SnZn₅Ca₆ [Immm] by PBEsol => density of states N(E) averaged over approximately E_F ± 0.4 eV 0.573 states/eV per atom
V₂Ba₃O₃S₄ [P6₃], substitutional niobium on the vanadium site (Nb_V) (3-fold site), 1 in 4 by r²SCAN => density of states N(E) averaged over approximately E_F ± 0.4 eV 0.178 states/eV per atom, spin polarisation in the vicinity of the Fermi level 98.59 %, total spin moment per cell 3.999 μB, max. atomic spin moment m_s 1.858 μB
Pd₇Ca [Fm-3m], substitutional gold on the palladium site (Au_Pd) (next to 12 Pd), 1 in 28 by BLYP => density of states N(E) averaged over approximately E_F ± 0.4 eV 1.135 states/eV per atom
GaV₄C₂ [Cmcm], substitutional cadmium on the gallium site (Cd_Ga), 1 in 6 by r²SCAN+SOC => density of states N(E) averaged over approximately E_F ± 0.4 eV 0.603 states/eV per atom
ordered AlTe₀.₇₅S₀.₂₅ [Pm-3m] by PBEsol => density of states N(E) averaged over approximately E_F ± 0.4 eV 0.365 states/eV per atom, Γ-point frequency of the computational cell's topmost phonon branch 230.2 cm⁻¹
AlAg₂Te₃ [Cc] by WC => density of states N(E) averaged over approximately E_F ± 0.4 eV 0.488 states/eV per atom
InAl8 [I4/mmm], neutral In-on-Al antisite (next to 10 Al and 2 In), 27-atom cell by LDA (remark: doubtful) => density of states N(E) averaged over approximately E_F ± 0.4 eV 0.436 states/eV per atom
RuFeSr₂O₆ [Fm-3m] by MS2 => density of states N(E) averaged over approximately E_F ± 0.4 eV 0.267 states/eV per atom, spin polarisation in the vicinity of the Fermi level 47.06 %, max. atomic spin moment m_s 3.920 μB, mixing energy relative to SrFeO₃ and SrRuO₃ in the Pm-3m structure -2.580 meV/atom
La4Cu3S4O4 [Fmm2], neutral La interstitial, 30-atom cell by vdW-DF-cx+U => density of states N(E) averaged over approximately E_F ± 0.4 eV 0.142 states/eV per atom
Pt₂TaSe₆ [P-3m1], substitutional vanadium on the tantalum site, 1 in 4 by rVV10 => density of states N(E) averaged over approximately E_F ± 0.4 eV 0.304 states/eV per atom, spin polarisation in the vicinity of the Fermi level 15.38 %, total spin moment per cell 2.791 μB, max. atomic spin moment m_s 2.043 μB
AlAuPd₂ [P4/mmm] by HSE06 => density of states N(E) averaged over approximately E_F ± 0.4 eV 0.253 states/eV per atom
Sn₂ScZr₅ [I4/mmm] by r²SCAN => density of states N(E) averaged over approximately E_F ± 0.4 eV 1.059 states/eV per atom, G_Hill 44.29 GPa, E_Hill 115.7 GPa, mixing energy relative to Sc₃Sn and Zr₃Sn in the Pm-3m structure -2.843 meV/atom, Hill-averaged Poisson ratio 0.306, polycrystalline longitudinal elastic wave velocity v_l 4.798 km s⁻¹
NiFeCoO₄ [Imma], substitutional palladium on the nickel site (Pd_Ni), 1 in 4 by r²SCAN => density of states N(E) averaged over approximately E_F ± 0.4 eV 0.165 states/eV per atom, spin polarisation in the vicinity of the Fermi level -83.22 %, max. atomic spin moment m_s 3.757 μB
IrGa4Al [I4/mcm] by HSE06 => density of states N(E) averaged over approximately E_F ± 0.4 eV 0.276 states/eV per atom, G_Hill 41.82 GPa, E_Hill 111.3 GPa, elastic stiffness constant C11 173.3 GPa, elastic stiffness constant C12 51.49 GPa, elastic stiffness constant C13 75.63 GPa
InZrTe [P4/nmm], substitutional phosphorus on the tellurium site (P_Te), 1 in 8 by LDA => density of states N(E) averaged over approximately E_F ± 0.4 eV 0.552 states/eV per atom
Ir₆HfSi₄ [P-6m2], neutral hafnium antisite on the iridium site (Hf_Ir) (11-fold site), 33-atom cell by PBEsol => density of states N(E) averaged over approximately E_F ± 0.4 eV 0.368 states/eV per atom